DFT results

detailed balance with unit sticking on RPBE//rev-vdW-DF2 predicts that PF3 on Mo(110) (remark: the same calculation in rev-vdW-DF2 missed its lab check on binding energies) has a log₁₀ of the desorption rate coefficient in s⁻¹ at 200 °C of 7.5, a log₁₀ of the desorption rate coefficient in s⁻¹ at 300 °C of 9.0 and a log₁₀ of the desorption rate coefficient in s⁻¹ at 400 °C of 10.0.
detailed balance with unit sticking on rev-vdW-DF2 predicts that MoOBr2 adsorbed on Mo/Si-terminated tetragonal MoSi2(110) (remark: this method missed its lab check on binding energies) has a log₁₀ of the desorption rate coefficient in s⁻¹ at 200 °C of -31.4, a log₁₀ of the desorption rate coefficient in s⁻¹ at 300 °C of -22.5 and a log₁₀ of the desorption rate coefficient in s⁻¹ at 400 °C of -16.3.
detailed balance with unit sticking on rev-vdW-DF2 gives CH2CO on Ru(0001) (remark: this method missed its lab check on binding energies) a log₁₀ of the desorption rate coefficient in s⁻¹ at 200 °C of -3.8, a log₁₀ of the desorption rate coefficient in s⁻¹ at 300 °C of -0.1 and a log₁₀ of the desorption rate coefficient in s⁻¹ at 400 °C of 2.5.